Computed values

Q: What does r2SCAN+SOC give for BaZrCu (space group P4/nmm)?
A: The N(E) within ~0.2 eV of E$_F$ is 1.116 states/eV per atom.

Task: estimate the SCAN result for Ni2CuIn3 (space group P-3m1).
Answer: N(E) within ~0.2 eV of E$_F$ 0.304 states/eV per atom

Q: What does LDA give for Cu1 Li1 O4 Sc2 (space group R-3m) (2/2 SL) (remark: doubtful: it includes the strain energy of another functional's geometry)?
A: The E$_f$ is -2.97 eV per atom.

Task: estimate the SCAN result for CaZnOSe (space group P63mc).
Answer: reciprocal of the direction-averaged inverse hole effective mass 0.401 m0